First-principles data

Within r2SCAN+rVV10, ZrHfS3Te (P3m1) is found to have a cell length a of 3.724 Å, a c-axis lattice parameter of 12.44 Å, a mass density of 5.482 g/cm^3 and a mean nearest-neighbour (NN) spacing of 2.610 Å.